First-principles data

AlP (F-43m) at a substitutional S doping level of 7.6×10²⁰ cm⁻³ (P-site dopant fraction x = 3.12%) (without spin-orbit coupling, periodic arrangement of neutral dopant atoms, undoped bulk r2SCAN cell dimensions) was studied in LAK on r2SCAN geometries (remark: not checked against measurements), where its shift with doping of the lowest-lying state of the split conduction band minimum (CBM) equals -0.116 eV, its spectral weight (split conduction band edge, lowest level) equals 32 %, its ΔE_C on doping, 2nd-lowest sublevel of the split edge equals -0.005 eV and its fraction of conduction-band-edge spectral weight in the second lowest of the split levels equals 67 %.

interstitial H in non-crystalline Sn-Zn oxide of metal ratio Sn:Zn = 2:1 (Fermi level at the conduction band edge, relative to ½H2) was studied in DD-PBE0 (remark: a learned potential made the glass; not checked against measurements; some of its traps are shallow in r2SCAN, and may ionise in a larger cell), where its σ(E_f) over sites, q = -1 equals 0.60 eV.

Within rev-vdW-DF2, an ordered monolayer of the carboxylic acid C8H8O2 (R-COOH → RCOO* + H*, R = benzyl, H* on a surface anion) on uncoated AlN(10-10) substrate (2-molecule cell, 2.59 molecules/nm²) (remark: this kind of calculation missed its lab check; such tilts were far too large) is found to have an average angle between the molecular tails and the surface normal of 85 degrees.

MoOCl3* → MoCl3* + O* on Mo(110) precovered with 10.7 O/nm² (surface cell area 1.12 nm²) was studied in rev-vdW-DF2 (remark: this method missed its lab check on clean surfaces' barriers; the layer has a lower arrangement that the search missed; the barrier may be far too high, as the path may not begin at the reactant's lowest pose; the layer rearranges into a higher form than its reference, and a lower one may exist; only an estimate, as no saddle converged), where its transition-state energy relative to the gas-phase reactant equals -1.43 eV and its ΔE_TS relative to the clean surface (gas-phase reference for both) equals 3.37 eV.

Within PBEsol on HSE06 geometries, a Ga(Zr) center in baddeleyite (O2Zr) (charge +1, spin 1, about C1 symmetry, nucleus: Zr with 7 O at 2.06 to 2.27 Å, 3.72 Å from the atom with the most spin) (remark: a lower, rearranged state exists) is found to have a spin density integrated over the atom's Voronoi cell of -0.016 electrons.

Within PBE0-D3(BJ) on r2SCAN+rVV10 geometries, the reaction Si-O + HCl → Si-Cl + H-O of one molecule with one Si-O bond in amorphous Si4O5N2 network (lowest of all such bonds tested) (remark: barely checked against measurements; a learned potential made the glass; probably about 0.2 eV too low, to judge by coupled cluster on molecules) is found to have a transition-state energy relative to the gas-phase molecule and pristine glass of 0.08 eV.

The (Vac(O) + F(O)) complex in α-quartz O2Si (M_tot = 0 μ_B at q = +3, M_tot = 1 μ_B at q = +2, metastable state at q = +3) was studied in HISS (remark: one charge is never the lowest (negative U); the pair isn't bound at some charges; an unsure charge correction), where its configuration-coordinate difference ΔQ between the q = +3 and q = +2 equilibrium geometries equals 5.03 amu^½ Å and its largest single-atom relaxation between charge states +3 and +2 equals 0.75 Å.

Within DFT-HSE06, interstitial H (charge 0; as H on metal; nearest metals Zn at 1.7 Å, Zn at 1.8 Å, Zn at 2.4 Å, Zn at 2.7 Å and Zn at 3.4 Å) in amorphous gallium-zinc oxide (1:5 Ga:Zn) (remark: not checked against measurements; a learned potential made the glass; the structure isn't a minimum in HSE06) is found to have an energy gained per defect on disproportionation into the two neighbouring charge states, positive if this form is never stable, hydride only at -1 of 2.09 eV.